First-principles data

A Zn atom (bonded to 4 O; 3.28 Å from the defect) at interstitial H (charge +1; as a hydroxyl; nearest metals Ga at 2.3 Å, Ga at 2.6 Å, In at 2.8 Å, In at 3.1 Å and In at 3.1 Å) in a-InGaZnO$_{4}$ (cooling rate 3 K/ps) was studied in r²SCAN (remark: not checked against measurements; a learned potential made the glass; without the cell's charged background, about 0.2 eV higher per unit of positive charge; with the core hole its sign may differ), where its Zn 1s XPS binding energy shift (initial-state approximation) referenced to the mean of all Zn sites in the defect-free film equals 0.27 eV and its initial-state Zn 1s core-level binding energy shift relative to the same atom in the defect-free structure equals 0.20 eV.